{"formula": "clean TiN(100)", "case": "reaction SiMe2(nOct)(NMe2) → SiMe2(nOct)* + NMe2* (SiMe2(nOct)(NMe2) = (dimethylamino)dimethyl(octyl)silane), 1.78 nm² cell", "xc": "r2SCAN+rVV10", "Bader partial charge on the reacting Ti atom in the transition-state structure [e]": 1.91, "Bader partial charge on the reacting Si atom in the transition-state structure [e]": 2.84}